## Ru3Pt (space group Pmma)
r²SCAN results
shear elastic modulus: 145 GPa
elastic modulus: 377 GPa

## zinc-blende BeO
r²SCAN results
phonon frequency ω of the strongest Raman-active mode with ω > 50 cm⁻¹: 722 cm⁻¹
absolute Raman efficiency of the dominant line at wavenumbers greater than 50 cm⁻¹: 9.1 10⁻⁹ per cm and steradian
total Raman efficiency S_tot for shifts above 50 cm⁻¹ without LO lines: 9.1 10⁻⁹ per cm and steradian
area of the most intense Raman band as a percentage of the total spectral area: 100 %
ω_max(Γ) without LO-TO splitting: 722 cm⁻¹
measured: BeO (bromellite, P63mc): highest zone-centre phonon 1097 cm⁻¹ (Raman)

## La₄CuSb₄ (space group No. 121)
r²SCAN results
cell volume per atom: 32 Å³ per atom

## Ba16InAl7TaSb7S40 (space group Cm)
HSEsol results
magnetic moment per atom: 0.0 Bohr magnetons per atom

## LaDyO2Cl2 (space group P4/nmm), gap: HSE06, wavelength: 420, thickness: 500
r2SCAN+rVV10 with independent particles and HSE06's gap, where absorption reaches 1 per μm results
remark: 0.94 eV above the gap
optical absorption edge taken at α = 1 μm⁻¹: 6.61 eV

## TaNb₃₈O₄₀ (space group No. 1), (1̄ 1 1) facet
r²SCAN results
E_surf: 1.9 J/m²

## Cs₂LiY₄CuTa₈O₂₈ (space group No. 3)
HSE06 results
cell volume per atom: 14 Å³ per atom

## Mo2SiSe2S4 (space group P21/c)
r²SCAN results
ΔEf: -0.8 eV atom⁻¹

## KNb8O14 (space group P-3m1), (0001) surface
the study of adsorption in HSE06+D4 (starting from r2SCAN's structures) results
NH₃ adsorption energy (HSE06+D4): -1.34 eV

## Ni₃Ga₂GeSi₃ (space group No. 64), (6 0 1) facet, no spin
r²SCAN results
remark: perhaps lowered by a distortion
E_surf: 1.2 J/m²

## Cd₂Al₂O₅ (space group No. 9)
r²SCAN results
ρ: 5.95 g cm⁻³
cohesive energy: 4.95 eV atom⁻¹

## RbNaAl₂Si₂ (space group No. 51)
r²SCAN results
shear elastic modulus: 15 GPa
elastic modulus: 37 GPa

## Pt₃Ag₅Ga (space group No. 164)
r²SCAN results
shear elastic modulus: 40 GPa
elastic modulus: 110 GPa

## PtIn (space group No. 191), (202̄1) facet
r²SCAN results
work function: 4.4 eV

## Al₇RuNbSi₁₅O₄₂(O₂)₃ (space group No. 1)
r2SCAN+rVV10 results
magnetic moment per atom: 0.1 Bohr magnetons per atom

## KRaZrSbO₆ (space group No. 129)
HSE06 results
calculated Eg: 4.8 eV